Simulation summary

r²SCAN predicts that SrBe2N2 (I4/mcm) has a magnetic moment of 0.00 μB/atom.
r²SCAN gives Y2AsO (Pmmn) a compression modulus of 91 GPa.
G0W0 from r²SCAN gives B31 nickel monosilicide a hot-electron lifetime at 2 eV (G0W0) of 9.7 fs, a single-shot GW inelastic MFP of excited electrons at 2 eV of 7.1 nm, a single-shot GW inelastic MFP of excited electrons at 5 eV of 2.2 nm, a hot-hole lifetime at 2 eV (G0W0) of 11.7 fs and an inelastic scattering length of holes at 2 eV in the G0W0 approximation of 1.8 nm.
r²SCAN predicts that Mg3MoO6 (R-3) has a formation energy from the elements of -2.62 eV per atom.
r²SCAN gives a (110) slab of Cu2HgGeTeSe3 (Cm) a surface energy per unit area of 0.36 J m⁻².
r²SCAN predicts that Ti3CN2 (P-3m1) has a calculated bandgap of 0.00 eV.
r²SCAN+rVV10 predicts that a (100) slab of KPb4S5 (I4/m) has a surface energy per unit area of 0.36 J m⁻².
Boltzmann equation in the hybrid HSE06, with Mg's mass set to 112.4 gives MgCd3Se4 (P-43m) (temperature: 300, mass of: Mg, mass: 112.4) a ⟨κl⟩ (300 K, BTE, HSE06, one element assigned a different mass) of 9.55 W/(m K), a largest eigenvalue of the κl tensor at 300 K (Peierls–Boltzmann equation, HSE06, mass of one species rescaled) of 9.55 W/(m K), a phonon thermal conductivity κph in the lowest-κ direction at 300 K, from the Boltzmann equation with the HSE06 hybrid functional and a modified mass for one element of 9.55 W/(m K), a ratio of maximum to minimum directional lattice thermal conductivity at 300 K from the Boltzmann transport equation with HSE06 and a modified atomic mass for one element of 1.00, a HSE06-BTE mean phonon thermal conductivity κph at 300 K with no isotope disorder and the mass of one element substituted of 9.79 W/(m K) and an average phonon linewidth-to-frequency ratio at 300 K from the HSE06 Boltzmann transport equation with the mass of one element altered of 2.40 %.
r²SCAN predicts that antiperovskite La3AlN has an electrical resistivity of a square nanowire 8 nm wide at 300 K (r2SCAN, with any SOC correction) of 56.9 μΩ·cm, a τ_Drude (300 K, r2SCAN, SOC-corrected where applicable) of 11.5 fs, an electron-phonon resistivity at 77 K in the Ziman approximation of 6.93 μΩ·cm, a plasma frequency (r2SCAN, with any SOC correction) of 3.27 eV, a (1/ρ)(dρ/dT) of the phonon-limited resistivity at 300 K in r2SCAN with any SOC correction of 0.362 % per K and a maximum-to-minimum directional resistivity ratio from r2SCAN with any spin-orbit coupling correction of 1.00.
r²SCAN+rVV10 gives Sr2CoSbO6 (C2/m) a nuclear quadrupole coupling constant (NQCC) of ¹²¹Sb of 3.17 mm/s.
r²SCAN predicts that LaY2Mg2 (I4/mmm) has a mass per unit volume of 3.97 g/cm³, an energy above the convex hull of competing phases of 19 meV per atom, a cohesive energy per atom of 3.20 eV per atom and a total density of states (TDOS) at EF of 0.99 per eV per atom.
r²SCAN predicts that a (131) slab of V3Cr2B6 (Cmmm) (no spin) has a work function Φ of 4.82 eV.
r²SCAN+rVV10 gives Hg3BeS4 (I-42m) a modulus of rigidity of 21 GPa and an E-modulus of 57 GPa.
optB86b-vdW gives InSiS3 (R-3) a formation energy from the elements of -0.63 eV per atom.
r²SCAN+rVV10 gives CdMnGa4Se8 (P-4) a phonon mean free path at which the normalized cumulative κL reaches 0.5 (BTE with r2SCAN, T = 300 K) of 93.9 nm and a four-phonon contribution to the total scattering rate of heat-carrying phonons at 300 K (BTE, r2SCAN) of 10.0 %.
r²SCAN gives MnFe6Co2 (C2/m) a formation energy from the elements of -0.05 eV per atom.